First-principles data

When a surface Zr atom (bonded to 6 O, and to C and F of the adsorbate; 1.3 Å below the adsorbate-free surface's top heavy atom) beside intact adsorbed hexafluorobutadiene on bare monoclinic ZrO2(-111) (coverage 0.75 per nm²) is calculated with r²SCAN+rVV10 (remark: at best metastable, as a reacted form is lower), the min. Zr-O bond distance is 2.11 Å, the maximum bond distance r$_{max}$(Zr–O) is 2.23 Å, the bond length between surface Zr and adsorbate C is 2.46 Å and the bond length between surface Zr and adsorbate F is 2.71 Å.